Calculated properties

formula; case; functional; remark; isotropic hyperfine parameter a(⁶⁹Ga) [MHz]; anisotropic part (A∥ − a_iso)/2 of the ⁶⁹Ga hyperfine interaction [MHz]
GaN (gallium nitride); interstitial cobalt, charge +2, spin 3/2, about C3v symmetry, nucleus: Ga with 4 N at 1.93 to 2.00 Å, 4.04 Å from the atom with the most spin, mean of 3 alike; DFT-HSE06; the isotropic part lacks core polarization; 5.18; 0.95
monoclinic gallium oxide; oxygen self-interstitial adjacent to an oxygen self-interstitial, charge +1, spin 1/2, about C1 symmetry, nucleus: Ga with 4 O at 1.79 to 2.03 Å, 2.41 Å from the atom with the most spin; DFT-HSE06; "this charge is never the stable one; the isotropic part lacks core polarization"; -8.66; 1.19